{"formula": "Mo3Mn3Ir3Si2Ge", "sg": "Imm2, no. 44", "xc": "r2SCAN meta-GGA", "remark": "doubtful", "average bond length from Ge to its 8 closest atoms [Å]": 2.631}